First-principles data

| compound | space group | system | method | calculated band gap [eV] |
|---|---|---|---|---|
| SrMgTe2 | R-3m | on the lattice of CaMgTe2 | HSE06 | 2.2 |
| RbHI$_{2}$ | C2/c | in the unit cell of CsHI$_{2}$ | HSE06 | 4.7 |
| ZrSi$_{5}$C$_{4}$Ge$_{2}$ | P3m1 | - | MS1 | 0.0 |
| NbTi3C2Si2 | Pmm2 | - | HSE06 | 0.0 |